{"compound": "NbSiP", "space_group": "P4/nmm", "method": "r2SCAN", "energy of formation [eV/atom]": -0.72}
{"compound": "inverse perovskite Ba3PbO", "space_group": "Pm-3m", "method": "r2SCAN", "energy of formation [eV/atom]": -1.61}